Q: What does hybrid DFT (HSE06) give for Cu on Ta's site in B-Ta2O5 (space group C2/c) (with the pure elements as reservoirs) (remark: a hybrid suits this metal reservoir poorly; not checked against measurements)?
A: The formation energy with Fermi level at valence band top (charge 0) is 11.85 eV, the formation energy with Fermi level at valence band top (charge -2) is 15.28 eV, the formation energy with Fermi level at valence band top (charge -3) is 17.09 eV and the formation energy with Fermi level at valence band top (charge -4) is 21.59 eV.